* amorphous InGaZnO4, In atom (neighbours O at 2.06, 2.22, 2.31 and 2.41 Å; H at 1.88 Å; nearest metal Ga at 3.28 Å; 1.77 Å from the defect) at an O vacancy with one H 2.9 Å away (charge 0; as H on metal; the missing O was bonded to 3 In and 1 Ga; the metals nearest to the vacant site are In at 1.8 Å, In at 2.2 Å, Ga at 2.2 Å, In at 3.4 Å and In at 3.6 Å): r2SCAN meta-GGA (remark: not checked against measurements; a learned potential made the glass; it may ionize in a larger cell; this method's Ga and In couplings were 30 to 70% too small in two measured radicals; the isotropic part lacks core polarization; this form is never the stable one in HSE06) ¹¹⁵In isotropic hyperfine coupling constant 1403 MHz, ¹¹⁵In A-tensor principal value (smallest by absolute value) 1350 MHz, ¹¹⁵In HFCC (intermediate-magnitude principal component) 1352 MHz, largest-magnitude principal value of the ¹¹⁵In hyperfine tensor 1507 MHz
* amorphous In-Ga-O with In:Ga = 1:1, In atom (neighbours O at 2.16, 2.20, 2.21, 2.21, 2.24 and 2.34 Å; nearest metal Ga at 3.05 Å; 6.21 Å from the defect) at an O vacancy holding one H (charge 0; as H on metal; the missing O was bonded to 1 In and 2 Ga; nearest metals In at 2.1 Å, Ga at 2.1 Å, Ga at 2.2 Å, Ga at 3.1 Å and In at 3.4 Å): LAK on r2SCAN geometries (remark: not checked against measurements; a learned potential made the glass; the isotropic part lacks core polarization; this form is never the stable one in HSE06) ¹¹⁵In isotropic hyperfine coupling constant 103 MHz, ¹¹⁵In A-tensor principal value (smallest by absolute value) 100 MHz, ¹¹⁵In HFCC (intermediate-magnitude principal component) 100 MHz, largest-magnitude principal value of the ¹¹⁵In hyperfine tensor 107 MHz